Calculated properties

We ran DFT-LDA on a two-dimensional crystal of ZrVSe2Te2 (remark: doubtful) and found that its largest spin moment on one atom is 0.728 μB.